Compound & Space group & Case & Method & Remark & Result \\
\hline
gas-phase reaction Sn(iBu)Cl3 → SnCl3 + iBu & - & - & ωB97M-V//PBE0-D3(BJ) & - & bond dissociation enthalpy at 298 K 280.7 kJ/mol; ΔG (298 K, 1 bar) 224 kJ/mol; ΔG (500 K, 1 bar) 183 kJ/mol; ΔG (700 K, 1 bar) 142 kJ/mol \\
surface reaction CH₃CH(CH₃)NH₂_ads → CH₃C(CH₃)NH₂_ads + H_ads on single-crystal Rh(111) & - & - & harmonic transition-state theory on RPBE//rev-vdW-DF2 & - & log10(kf/s⁻¹) at 200 °C 2.0; log10(kf/s⁻¹) at 300 °C 3.9; log10(kf/s⁻¹) at 400 °C 5.2; base-10 logarithm of the per-site reverse rate constant in s⁻¹ at 300 °C and unit coverages 6.1; log10 of the reactive sticking coefficient at 300 °C -9.6 \\
aqueous cleavage of the Si-O bond of Si(CH3)3-OSi(OH)3 (a cluster model of a silylated oxide or low-k film) by H2O2 (keeping its O-O bond) & - & explicit solvation by 3 further H2O, 1 mol dm⁻³ etchant, by an associative mechanism & ωB97M-V/C-PCM//B3LYP-D4 & this method missed its lab check; in ωB97M-V/SMD it lies below a neighboring minimum, so is no barrier from that side & ΔG_TS1 vs. isolated reactants (Si–O bond making plus 2 H transfers, T = 25 °C) 149.0 kJ/mol; G_rel of the second TS (Si–O bond rupture with 2 H transfers, 25 °C, isolated reactants = 0) 153.7 kJ/mol \\
α-Ga₂O₃ & - & In at the Ga position, defect charge q = 0, orientation-averaged & r²SCAN + T-matrix and Boltzmann transport & this method missed its lab check & concentration of defects at which the phonon thermal conductivity at 300 K falls by 10% 2.2e+20 per cm³ \\
ZrO₂/SiO₂/Si(001) & - & O atom (bonded to 2 Si at 1.63 Å with an angle of 135°; 2.9 Å into the amorphous SiO2 from the Si/SiO2 interface at the channel's upper face) in a stack & HSE06 & one small model of the interface & ground-state intrinsic atomic orbital (IAO) charge on the oxygen atom -0.92 e \\
Rh self-diffusion along the coincidence interface of Rh(111) with Ta-terminated WC-type TaN(0001) & - & matched at 16:13 surface cells, rotated by 13.9°, TaN strained by 1.5% and 1.5% & PBEsol & the same calculation in r2SCAN missed its lab check; an idealized interface & energy of formation of a Rh vacancy 1.40 eV; self-interstitial formation energy in Rh 4.99 eV \\
MoSi₂ & I4/mmm, tetragonal & free-standing 0.59 nm thick (101) film, conduction along [11̄1̄] at 300 K, slab of 6 atomic layers cleaved to leave Si 0.99 Å above the underlying Mo plane on each face, ordered array of 7.4 Cl adatoms per nm² on the upper face & RPBE on rescaled r²SCAN geometries & not checked against measurements; the adsorbed atoms are so close that they probably repel and overlap & ballistic conductance per unit width 2.67 G₀/nm; G_ballistic/A 0.346 ×10¹⁵ S/m²; specific ballistic conductance (G/A) divided by its bulk value 2.38; conductivity ratio σ/σ_bulk assuming equal, constant relaxation times 1.46; ballistic conductance relative to the clean film along the same crystal direction 0.582 \\
(10-14) twin boundary in corundum Al2O3 & - & - & PBEsol & not checked against measurements & grain boundary formation energy 1.783 J m-2 \\
short-circuited RuO₂(100)/ZrO₂(001)/RuO₂(100) capacitor with a polar Pca2_1 film and O-terminated electrodes & - & 8 cation planes thick, rutile RuO2 strained to fit the film, abrupt single-domain model, polarization counted from cubic fluorite, polarity named as it started, at the interface that the polarization points toward & r²SCAN+rVV10 & not checked against measurements; the film's middle turned into the tetragonal phase; an electrode reconstructed; the film reconstructed here & distance between the film's outermost cation plane and the first electrode plane 1.54 angstrom; out-of-plane buckling of the electrode's atomic layer adjacent to the film 0.84 angstrom; Q_Bader/A of the electrode's nearer half -1.60 e/nm²; average atoms-in-molecules (AIM) charge q(O) of the film's outermost oxygen -1.11 e; max. height of film O above the film's terminating cation layer 1.47 angstrom \\
Si(111) with one H on each top Si atom & - & etch step (*Si)GeH2F → *SiH + GeHF(g) (GeHF leaving), cell area 1.15 nm² & r²SCAN+rVV10 & other bonds change too & ΔZPE of reaction with the products at infinite separation -0.09 eV \\
TaAs & I41md & free-standing 0.44 nm diameter [100] nanowire, 3 atoms per repeat, as TaAs2 & r²SCAN & this method missed its lab check on elements' work functions; the relaxation wasn't fully converged; magnetic here, unlike the bulk, perhaps spuriously & work function 4.45 eV \\
V_O near the a-HfO₂/a-InGa₃Zn₂O₈ interface & - & 2.0 angstroms inside the HfO₂ (amorphous) from interface 1 & TASK & one site in one model; one charge is only metastable; includes a wider rearrangement of the stack; a lower structure may be missing; the same calculation in HSE06 missed its lab check & defect level (+2/+1) above EV of a-InGa₃Zn₂O₈ 4.75 eV; defect level (+2/0) above EV of a-InGa₃Zn₂O₈ 4.06 eV \\
gaseous V(SH)2⁺ & - & triplet, cation of: bis(sulfanyl)vanadium & ωB97X-D3(BJ) & - & net Hirshfeld charge on the V atom 0.80 e; stockholder (Hirshfeld) charge on each SH fragment 0.10 e; V Hirshfeld spin population 2.17; Hirshfeld spin population on each sulfanyl ligand -0.09 \\
Ta₄N₃ & I4/mmm, tetragonal & vacancy-mediated migration of Mo, alloy with ordered site occupancy, diffusing atom at a Ta lattice site, forming a pair with a missing Ta atom & PBEsol on r²SCAN geometries & not checked against measurements; activation energies built on it missed their lab check & barrier to migration parallel to the (001) plane 4.67 eV; Em (3D), upper bound 5.23 eV; highest saddle-point energy for solute jumps, relative to the most stable solute–vacancy pair 3.32 eV \\
rhombohedral TiBaO₃ & R3m, rhombohedral & Al in an interstitial position & HSE06 & this charge state isn't settled & r_min(Al–O), charge state q = +3 1.79 angstrom; r_min(Al–O), charge state q = +2 1.79 angstrom \\
La2Zn5Sn & Cmcm & r2SCAN structure, axes a < c < b & r²SCAN + Boltzmann transport with a constant mean free path & this method missed its lab check; the mean Hall coefficient's sign depends on the scattering that is assumed; the bands' parts of the mean Hall coefficient nearly cancel, so unequal scattering could change even its sign; so anisotropic that a polycrystal's value can lie far from the mean & low-field ordinary Hall constant at 295 K for a field applied along the a direction (positive if hole-like) -3.71 ×10⁻¹⁰ m³/C; weak-field ordinary Hall coefficient at 295 K with the magnetic field along the b axis 3.19 ×10⁻¹⁰ m³/C; ordinary part of the weak-field Hall coefficient at 295 K for H//c (RH < 0 if electron-like) -0.181 ×10⁻¹⁰ m³/C; direction-averaged initial slope dρ_H/dB of the ordinary Hall resistivity at 295 K (negative if electron-like) -0.235 ×10⁻¹⁰ m³/C \\